* silicon vacancy (V_Si) near the interface of SiO2 with (001)-oriented Si0.75Ge0.25 coherently strained to silicon, 0.9 angstroms inside the Si0.75Ge0.25 from interface 1: r²SCAN (remark: one site in one model; shallow levels aren't counted; the defect moves or rebonds away from this site; includes a wider rearrangement of the stack) stable charge with the Fermi level at the VBM of Si0.75Ge0.25 0.00 e, stable charge with the Fermi level at the CBM of Si0.75Ge0.25 -1 e
* a Si vacancy with added 2 H near the interface of pseudomorphic Si0.75Ge0.25 on Si(001), 3.4 Å into the Si from interface 1: TASK (remark: one site in one model; shallow levels aren't counted) stable charge with the Fermi level at the VBM of Si0.75Ge0.25 0.00 e, stable charge with the Fermi level at the CBM of Si0.75Ge0.25 -1 e
* interstitial hydrogen near the interface of a HfO2/SiO2 stack on Si0.75Ge0.25(001) strained to the Si lattice, 3.7 Å into the Si0.75Ge0.25 from interface 1, the upper (001) face of Si0.75Ge0.25 against SiO2, bonded to 2 Si at charge +1, bonded to 1 Si at charge -1: HISS (remark: one site in one model; shallow levels aren't counted) stable charge with the Fermi level at the VBM of Si0.75Ge0.25 1 e, stable charge with the Fermi level at the CBM of Si0.75Ge0.25 -1 e